Computed values

rupture of the Si–Br bond in SiH3-Br on reaction with F⁻ in aqueous medium, 3 extra explicit H2O, [etchant] = 1 M, associative pathway by ωB97M-V/C-PCM//B3LYP-D4 (remark: this method missed its lab check; no saddle was found, so a constrained structure stands in for it) => ΔG(isolated reactants → transition state 2) for cleavage of the Si–Br bond at 25 °C -49.4 kJ/mol
SiH2I2 adsorbed on RhSi(011) (MnP type, b < a < c setting) with Si termination by detailed balance with unit sticking on optB88-vdW//rev-vdW-DF2 (remark: the same calculation in rev-vdW-DF2 missed its lab check on binding energies; some starts fell apart, so it may be short-lived) => log10 of the rate constant for desorption in s⁻¹ at 200 °C 8.4, log10 of the rate constant for desorption in s⁻¹ at 300 °C 9.8, log10 of the rate constant for desorption in s⁻¹ at 400 °C 10.8
anatase polymorph of TiO2 doped substitutionally with 2 Y (for Ti) and interstitially with 2 Li per 8 formula units, energetically most favorable arrangement found, stress-free cell (P-1), referred to ideal anatase axes with a ≤ b, mechanically clamped single-domain response at 0 K by DFT-PBEsol (remark: the same calculation in r2SCAN+rVV10 missed its lab check; the anatase cell is partly reconstructed) => average static dielectric constant 33.5, static εr (E ∥ a) 43.1, static κ along the b axis 30.0, static relative permittivity along the c axis 27.4
initially bare Si0.5Ge0.5(100), with buckled dimers (p(2×2)), after adsorbing 4.9 HCl per nm², removal of one surface atom as SiCl4(g), cell area 1.23 nm² by r²SCAN+rVV10 (remark: not checked against measurements; a rebuilt layer, which a real surface needn't reach; an upper bound; one random arrangement of the alloy) => lowest removal energy found among the sites, with any ligands supplied by the surface 2.69 eV
isolated slab with 8 metal-atom layers built from bulk P42/nmc ZrO2 in the (112) orientation, Miller indices referred to a 3.6 × 3.6 × 5.2 Å cell, under +1.5% biaxial strain, clean surfaces by r²SCAN+rVV10 (remark: not checked against measurements; it may have no barrier to the lower form; only metastable) => mean surface M–(μ_2-O) bond distance 1.99 Å, avg. Bader charge of surface O (CN = 2) -1.25 e, mean surface M–(μ_3-O) bond distance 2.16 Å, avg. Bader charge of surface O (CN = 3) -1.34 e
the aqueous cleavage of the In-As bond of InCl2(H2O)-AsH2 (a cluster model of InAs) by HCl, 3 further explicit waters, etchant at 1 mol/L, its parts already together, a path on which the metal first binds the new group by LC-ωPBE-D3(BJ)/SMD//B3LYP-D4 (remark: this method missed its lab check; includes the metal's uptake of water; the metal may hold too few waters) => ΔG(separated reactants → reactant complex) at 25 °C 11.7 kJ/mol, Gibbs free energy change at 25 °C from the separated reactants to transition state 1 (In-Cl bond-forming step) 27.7 kJ/mol, ΔG(INT1) at 25 °C relative to separated reactants (scissile bond intact, incoming non-water ligand coordinated to the metal) -18.8 kJ/mol, ΔG(separated reactants → TS2) at 25 °C (H transfer) 18.6 kJ/mol, ΔG(IM2) relative to isolated reactants (bond unbroken, new metal-bound group other than H₂O, T = 25 °C) -25.6 kJ/mol, free energy of the product complex with respect to the isolated reactants at 25 °C -8.9 kJ/mol
wurtzite AlN, Li-on-Al substitution by DFT (r2SCAN) (remark: this charge state isn't settled) => Li–N nearest-neighbour bond length for charge 0 1.93 Å, Li displacement from the ideal lattice site, charge state 0 0.10 Å
non-crystalline InGaZnO4, O atom (bonded to 1 Ga and 3 Zn; 2.98 Å from the defect) at an O vacancy (charge 0; the missing O was bonded to 2 Ga and 1 Zn; nearest metals In at 2.1 Å, Zn at 2.1 Å, Ga at 2.2 Å, Ga at 2.9 Å and In at 3.2 Å) by DFT (r2SCAN) (remark: not checked against measurements; a learned potential made the glass; with the core hole its sign may differ) => O 1s binding energy shift in the initial-state approximation, relative to the O mean in the pristine film 0.41 eV, ΔEB(O 1s, initial state) with respect to the same site in the defect-free cell 0.15 eV